DFT results

| formula | symmetry | functional | formation energy [eV atom⁻¹] |
|---|---|---|---|
| Sn23O44 | P2/m | DFT-r2SCAN | -1.81 |
| ordered InAs0.25P0.75 | No. 31 | r²SCAN+rVV10 | -0.35 |
| Mg3Ti2BeB12 | P6mm | DFT-r2SCAN | -0.42 |
| CoPbSiO4 | No. 9 | r²SCAN+U | -2.11 |
| Ga2GeTe | No. 31 | r²SCAN+rVV10 | -0.18 |
| BiCsO2 | No. 15 | r²SCAN+rVV10 | -1.51 |
| ZrSnO3 | R-3 | HSE06+D3 | -2.54 |
| In3Cu3Se2S4 | No. 115 | DFT-r2SCAN | -0.61 |
| FeZnSe2 | No. 160 | HSEsol | -0.72 |
| CoTa4Si | No. 65 | DFT-r2SCAN | -0.39 |
| Nb2Be2O7 | No. 15 | DFT-HSE06 | -2.65 |
| MgSc2B4N | No. 166 | DFT-r2SCAN | -0.91 |